DFT results

crystal & space group & functional & mh* (harmonic average over directions) [m₀] \\
\hline
MoWSr₂O₈ & I4̄ & MGGAC & 2.659 \\
PtSn₂S₄Se₂ & P3m1 & r²SCAN+rVV10 & 1.244 \\